First-principles data

1. FeNiZn2 (P4mm), neutral vacancy on the Fe sublattice, 32-atom supercell, referenced to the pure elements: MACE-MPA-0 (machine-learned potential) defect formation energy 1.09 eV
2. (100)-oriented Ag5F4Br surface (I4/m), d_slab = 3.9 Å: r2SCAN meta-GGA calculated band gap 1.09 eV
3. Au3ZnSn3 (R-3): sX-LDA density of electronic states g(E) within roughly 0.4 eV on either side of the Fermi level 0.359 states/eV per atom
4. Li2AgBiCl6 (R3), neutral interstitial Li, 30-atom supercell, referenced to the pure elements: DFT (PBEsol) defect formation energy -0.85 eV
5. Ruddlesden-Popper Ba2ZrO4 (I4/mmm), Cs substituting for Ba, 1 in 10: HSE12 (remark: doubtful) net spin magnetization integrated over the cell 1 μ_B
6. Sr2Ca6Ir (Fm-3m), Zr substitutional on Ca, 1 out of 24: BLYP (remark: doubtful: it includes the strain energy of another functional's geometry) ΔE_sub 0.97 eV
7. (11-20)-oriented CuSnSb surface (P3m1), d_slab = 10.1 Å: DFT (PBEsol) surface energy 0.74 J/m2
8. strontium molybdate (SrMoO4) (P2_1/c), (001)-oriented surface, d_slab = 7.0 Å: PET-OMAD-S (machine-learned potential) surface energy 0.30 J/m2